Calculated properties

Calculations on Mg$_{4}$In$_{14}$Sb$_{17}$ (Cm, monoclinic) with r²SCAN yield a total magnetic moment per atom of 0.00 Bohr magnetons per atom.
Calculations on alpha′-NaV$_{2}$O$_{5}$ with r2SCAN+U yield a total magnetic moment per atom of 0.00 Bohr magnetons per atom.
With r²SCAN, we obtain for CsAgF$_{6}$ (Fm$\bar{3}$m, cubic) a total magnetic moment per atom of 0.00 Bohr magnetons per atom.
Calculations on Ag$_{2}$Hg$_{2}$GeO$_{5}$ (P1, triclinic) with r2SCAN+rVV10 yield a total magnetic moment per atom of 0.00 Bohr magnetons per atom.